Computed values

compound	symmetry	theory	result
TiNb3Sn2B2 (titanium niobium tin boride)	P3m1	r²SCAN	imaginary dielectric function ε_2 (interband only) at 3 eV 18; imaginary dielectric function ε_2 (interband only) at 5 eV 14
Sc2MnAlC	P4/mmm	r²SCAN	imaginary dielectric function ε_2 (interband only) at 0.5 eV 13; imaginary dielectric function ε_2 (interband only) at 0.75 eV 22; imaginary dielectric function ε_2 (interband only) at 1 eV 26; imaginary dielectric function ε_2 (interband only) at 1.25 eV 18; imaginary dielectric function ε_2 (interband only) at 1.5 eV 19; imaginary dielectric function ε_2 (interband only) at 2 eV 19
intermetallic BaPd2Al9	P6/mmm	r²SCAN	imaginary dielectric function ε_2 (interband only) at 0.5 eV 52; imaginary dielectric function ε_2 (interband only) at 0.75 eV 35; imaginary dielectric function ε_2 (interband only) at 1 eV 24; imaginary dielectric function ε_2 (interband only) at 1.25 eV 26; imaginary dielectric function ε_2 (interband only) at 1.5 eV 34; imaginary dielectric function ε_2 (interband only) at 2 eV 40
intermetallic Sc6CuAl5	Cmmm	r²SCAN	imaginary dielectric function ε_2 (interband only) at 0.5 eV 19; imaginary dielectric function ε_2 (interband only) at 0.75 eV 12; imaginary dielectric function ε_2 (interband only) at 1 eV 16; imaginary dielectric function ε_2 (interband only) at 1.25 eV 23; imaginary dielectric function ε_2 (interband only) at 1.5 eV 29; imaginary dielectric function ε_2 (interband only) at 2 eV 26
intermetallic Ca2MgPd4Sn3	P-4m2	r²SCAN	imaginary dielectric function ε_2 (interband only) at 3 eV 6.3; imaginary dielectric function ε_2 (interband only) at 5 eV 5.4
intermetallic SrMg2In	Cmcm	r²SCAN	imaginary dielectric function ε_2 (interband only) at 0.5 eV 56; imaginary dielectric function ε_2 (interband only) at 0.75 eV 50; imaginary dielectric function ε_2 (interband only) at 1 eV 29; imaginary dielectric function ε_2 (interband only) at 1.25 eV 21; imaginary dielectric function ε_2 (interband only) at 1.5 eV 20; imaginary dielectric function ε_2 (interband only) at 2 eV 16
Ba2Pd6PtSi (barium palladium platinum silicide)	C2/m	r²SCAN	imaginary dielectric function ε_2 (interband only) at 0.5 eV 36; imaginary dielectric function ε_2 (interband only) at 0.75 eV 30; imaginary dielectric function ε_2 (interband only) at 1 eV 22; imaginary dielectric function ε_2 (interband only) at 1.25 eV 21; imaginary dielectric function ε_2 (interband only) at 1.5 eV 23; imaginary dielectric function ε_2 (interband only) at 2 eV 21
intermetallic BaIr	P6_3/mmc	r²SCAN	imaginary dielectric function ε_2 (interband only) at 0.5 eV 7.2; imaginary dielectric function ε_2 (interband only) at 0.75 eV 5.6; imaginary dielectric function ε_2 (interband only) at 1 eV 4.4; imaginary dielectric function ε_2 (interband only) at 1.25 eV 6.6; imaginary dielectric function ε_2 (interband only) at 1.5 eV 19; imaginary dielectric function ε_2 (interband only) at 2 eV 8.4
MgRh6SiAs3	P-6m2	r²SCAN	imaginary dielectric function ε_2 (interband only) at 3 eV 17; imaginary dielectric function ε_2 (interband only) at 5 eV 9.6
BaAuZnGe2	I-4m2	r²SCAN	imaginary dielectric function ε_2 (interband only) at 0.5 eV 42; imaginary dielectric function ε_2 (interband only) at 0.75 eV 18; imaginary dielectric function ε_2 (interband only) at 1 eV 10; imaginary dielectric function ε_2 (interband only) at 1.25 eV 14; imaginary dielectric function ε_2 (interband only) at 1.5 eV 16; imaginary dielectric function ε_2 (interband only) at 2 eV 16
intermetallic Zr3Ru2Zn	P4/mmm	r²SCAN	imaginary dielectric function ε_2 (interband only) at 3 eV 15; imaginary dielectric function ε_2 (interband only) at 5 eV 12
intermetallic Pd5PtAu2	Pbam	r²SCAN	imaginary dielectric function ε_2 (interband only) at 0.5 eV 78; imaginary dielectric function ε_2 (interband only) at 0.75 eV 51; imaginary dielectric function ε_2 (interband only) at 1 eV 38; imaginary dielectric function ε_2 (interband only) at 1.25 eV 31; imaginary dielectric function ε_2 (interband only) at 1.5 eV 26; imaginary dielectric function ε_2 (interband only) at 2 eV 17